{"formula": "a regular As-As bond near the interface of Al2O3 on As-terminated In0.5Ga0.5As(001)", "case": "1.2 Å into the In0.5Ga0.5As from interface 2, the lower As-terminated (001) face of In0.5Ga0.5As against Al2O3", "xc": "HSE06", "remark": "one site in one model; one charge is only metastable; a lower state of another sort isn't counted; includes a wider rearrangement of the stack; this method missed its lab check", "(+1/0) charge transition level above the VBM of In₀.₅Ga₀.₅As [eV]": -0.22}